Formula, Symmetry, System, Method, Remark, "E_rel (reference: Cm ordering, 33% unlike pairs) [meV atom⁻¹]"
Sn4S5Se3, Cm, Cm order with 46% unlike pairs, DFT-LDA, doubtful: it includes the strain energy of another functional's geometry, -1.322